BaAuSn, (112̄0)-oriented film, about 12 Å thick; HSE06 hybrid DFT; density of states within about 0.2 eV of the Fermi level 0.419 states/eV per atom
In₇P₃AsSb₃ (space group No. 8), neutral vacancy on the In sublattice (site 5 of 7), 42-atom cell; DFT (PBEsol); calculated gap between filled and empty levels 0.000 eV